Computed values

Crystal, Symmetry, Theory, Result
tetragonal MnAgO3, No. 127, HSE, theoretical band gap 0.51 eV
Ba2MnPtO6, P-3m1, r²SCAN+U, Curie Weiss temperature -26 K
monoclinic C14H12CuN4O4, No. 14, r²SCAN+rVV10, bulk over shear modulus 2.19; longitudinal sound speed 4.22 km/s; transverse sound speed 2.25 km/s; mean sound speed 2.51 km/s; Debye temperature 353 K; minimum lattice thermal conductivity 1.1 W/(m K)
ScAl2B28, P1, HSE, theoretical band gap 0.65 eV